| compound | symmetry | case | theory | remark | result |
|---|---|---|---|---|---|
| Hf3VS4Se4 | Pm | sheet, 2 layers | r²SCAN+D3(BJ) | - | spin polarisation near the Fermi level 79.45 %; largest spin moment on one atom 1.246 μB |
| In2Ga4P3As3 | P1 | neutral As(In) (next to 2 As and 2 P), 24-atom cell | mTASK | - | calculated widest gap near the Fermi level 0.450 eV; calculated gap between filled and empty levels 0.450 eV |
| YHfCo4 | F-43m | neutral V(Co), 24-atom cell | GGA-PBEsol | doubtful: two programs disagree under PBEsol | net spin moment of the cell 8.922 μB |
| Zr4Ru7Si6 | Im-3m | neutral V(Ru) (12-fold site), 34-atom cell | N12 | - | density of states within about 0.4 eV of the Fermi level 0.649 states/eV per atom |
| SrCaCuSb | I-4m2 | - | HSE06 | - | energy of mixing from Sr2CuSb and Ca2CuSb in the Fm-3m structure 11.97 meV/atom |
| Cd6Se5Te | Pm | Zn(Cd) (site 5 of 6), 1 in 12 | r²SCAN | - | substitution energy -0.03 eV |
| (010) MgCu2SiSe3Te surface | Cm | 8.2 Å film | r²SCAN | - | ionization energy 5.69 eV |
| ordered AlP0.4As0.2Sb0.4 | R3m | - | GGA-PBEsol | - | formation energy -0.29 eV per atom |